Formula; Space group; System; Functional; Result
Ba2Mg4CoPt; Amm2; 1 + 1 superlattice; r²SCAN; "mean density of states in a window of roughly ±0.4 eV centred on EF 0.558 states/eV per atom; near-EF spin polarization -6.70 %; maximum local spin moment 1.659 μB"
Cr4CoNiB4; Pmmm; 1 + 1 superlattice; r²SCAN; mean density of states in a window of roughly ±0.4 eV centred on EF 0.657 states/eV per atom
NaCl-type mercury telluride; -; -; PBEsol+SOC; mean density of states in a window of roughly ±0.4 eV centred on EF 0.554 states/eV per atom
Mn2NiPdAl4; Pmmm; 1 + 1 superlattice; LAK; "mean density of states in a window of roughly ±0.4 eV centred on EF 0.422 states/eV per atom; near-EF spin polarization -15.00 %; maximum local spin moment 3.510 μB"